First-principles data

TaNb11 intermetallic (space group Immm), (001) face, t_film = 14.8 Å by r2SCAN meta-GGA → ⟨dNN⟩ 2.796 Å, slab thickness d between the centres of the outermost atoms 12.90 Å, shortest interatomic distance d_min 2.739 Å
HfB2 (hafnium boride), thin (10-11)-oriented layer, ca. 15 Å thick, outermost hafnium exchanged for vanadium by DFT (PBEsol) → ⟨dNN⟩ 1.990 Å, vertical distance between the top and bottom atoms 13.16 Å, dNN between a substituted site and the rest of the film 2.230 Å
(110)-oriented rock salt CeO surface, t_film = 12.2 Å by r2SCAN meta-GGA → ⟨dNN⟩ 2.419 Å, slab thickness d between the centres of the outermost atoms 10.45 Å, shortest interatomic distance d_min 2.351 Å
SrCaAg2As2 (strontium calcium silver arsenide) (space group P-3m1), (11-20) face, t_film = 8.9 Å by r2SCAN meta-GGA → ⟨dNN⟩ 2.763 Å, slab thickness d between the centres of the outermost atoms 6.893 Å, shortest interatomic distance d_min 2.596 Å
Fe4CoGa2 intermetallic (space group R-3m), (0001) face, t_film = 17.4 Å by DFT (PBEsol) → ⟨dNN⟩ 2.376 Å, slab thickness d between the centres of the outermost atoms 16.25 Å, shortest interatomic distance d_min 2.314 Å
TiCoAl2 intermetallic (space group R-3m), (11-20) face, t_film = 6.9 Å by r2SCAN meta-GGA → ⟨dNN⟩ 2.511 Å, slab thickness d between the centres of the outermost atoms 5.697 Å, shortest interatomic distance d_min 2.259 Å
SrNiO3 (strontium nickel oxide) (space group Pnma), (001) face, t_film = 10.7 Å by r2SCAN meta-GGA → ⟨dNN⟩ 1.943 Å, slab thickness d between the centres of the outermost atoms 10.22 Å, shortest interatomic distance d_min 1.718 Å
Hf3Si (hafnium silicide), thin (111)-oriented layer, ca. 7 Å thick, outermost hafnium exchanged for niobium by DFT (PBEsol) → ⟨dNN⟩ 2.815 Å, vertical distance between the top and bottom atoms 4.759 Å, dNN between a substituted site and the rest of the film 2.758 Å
(010)-oriented CuGeNO surface (space group Pmc2_1), t_film = 6.7 Å by HSE06 hybrid DFT → ⟨dNN⟩ 1.834 Å, slab thickness d between the centres of the outermost atoms 3.721 Å, shortest interatomic distance d_min 1.789 Å
(001)-oriented wolframite-type MgWO4 surface, t_film = 4.9 Å by DFT (PBEsol) → ⟨dNN⟩ 1.811 Å, slab thickness d between the centres of the outermost atoms 4.197 Å, shortest interatomic distance d_min 1.777 Å
CaYS2 (calcium yttrium sulfide) (space group P4/mmm), (110) face, t_film = 11.0 Å by r2SCAN meta-GGA → ⟨dNN⟩ 2.726 Å, slab thickness d between the centres of the outermost atoms 8.548 Å, shortest interatomic distance d_min 2.599 Å
ZrTaN3 (zirconium tantalum nitride) (space group Pnma), (001) face, t_film = 12.0 Å by HSE06 hybrid DFT → ⟨dNN⟩ 2.062 Å, slab thickness d between the centres of the outermost atoms 11.72 Å, shortest interatomic distance d_min 1.966 Å
(11-20)-oriented Sc2AsSb surface (space group R-3m), t_film = 7.9 Å by r2SCAN meta-GGA → ⟨dNN⟩ 2.711 Å, slab thickness d between the centres of the outermost atoms 6.536 Å, shortest interatomic distance d_min 2.639 Å
Nb6Ni7 intermetallic (space group R-3m), (10-11) face, t_film = 8.2 Å by r2SCAN meta-GGA → ⟨dNN⟩ 2.501 Å, slab thickness d between the centres of the outermost atoms 7.548 Å, shortest interatomic distance d_min 2.375 Å
BaIn4Ge2 (space group P42/mnm), (001) surface, 11.2 Å film by r2SCAN meta-GGA → ⟨dNN⟩ 2.965 Å, slab thickness d between the centres of the outermost atoms 9.345 Å, shortest interatomic distance d_min 2.834 Å
MgSnSi2O6 (space group R3), isolated sheet, 3 monolayers by HSE06+D3 → ⟨dNN⟩ 1.823 Å, vertical distance between the top and bottom atoms 17.20 Å, average layer spacing d_avg 6.809 Å
CrCo5 intermetallic (space group C2/m), (100) face, t_film = 14.7 Å by DFT (PBEsol) (remark: doubtful) → ⟨dNN⟩ 2.396 Å, slab thickness d between the centres of the outermost atoms 13.28 Å, shortest interatomic distance d_min 2.352 Å
(11-20)-oriented LiNbO3-type LiUO3 surface, t_film = 10.8 Å by DFT (PBEsol) → ⟨dNN⟩ 1.971 Å, slab thickness d between the centres of the outermost atoms 9.885 Å, shortest interatomic distance d_min 1.898 Å
BaLa2Pt intermetallic (space group R-3m), (11-20) face, t_film = 8.4 Å by r2SCAN meta-GGA → ⟨dNN⟩ 3.219 Å, slab thickness d between the centres of the outermost atoms 7.287 Å, shortest interatomic distance d_min 2.792 Å
SrScHfPt2 intermetallic (space group I-4m2), (100) face, t_film = 6.8 Å by r2SCAN meta-GGA → ⟨dNN⟩ 2.761 Å, slab thickness d between the centres of the outermost atoms 4.557 Å, shortest interatomic distance d_min 2.544 Å
Pb3SnSe4 (space group I4/mmm), (100) surface, 12.1 Å film by r2SCAN meta-GGA → ⟨dNN⟩ 2.832 Å, slab thickness d between the centres of the outermost atoms 9.162 Å, shortest interatomic distance d_min 2.730 Å
ZrNbN (zirconium niobium nitride) (space group P4/nmm), (110) face, t_film = 9.3 Å by r2SCAN meta-GGA → ⟨dNN⟩ 2.175 Å, slab thickness d between the centres of the outermost atoms 7.193 Å, shortest interatomic distance d_min 2.123 Å
Y4SeS2 (space group R-3m), (11-20) surface, 3.8 Å film by r2SCAN meta-GGA → ⟨dNN⟩ 2.680 Å, slab thickness d between the centres of the outermost atoms 2.259 Å, shortest interatomic distance d_min 2.635 Å
LiBaP (lithium barium phosphide) (space group P-6m2), (11-20) face, t_film = 17.5 Å by r2SCAN meta-GGA → ⟨dNN⟩ 2.722 Å, slab thickness d between the centres of the outermost atoms 15.69 Å, shortest interatomic distance d_min 2.354 Å